DFT results

am-InGaZnO$_4$, Zn atom (bonded to 6 O at 2.03 to 2.38 Å), quenched sample no. 7, free of defects by r2SCAN with semicore states (remark: such values missed their lab check; a learned potential made the glass) → ⁶⁷Zn quadrupole coupling constant (C_Q) 22.2 MHz